Computed values

1. Sb diffusion along the (11-22)[1-100] symmetric tilt grain boundary in hcp Ru: GGA-PBEsol (remark: the same calculation in r2SCAN missed its lab check) migration barrier of the pair of substitutional Sb and a vacancy on Ru sites (along [1-100]) 2.29 eV, migration barrier of the pair of substitutional Sb and a vacancy on Ru sites (along [11-2-3]) 1.88 eV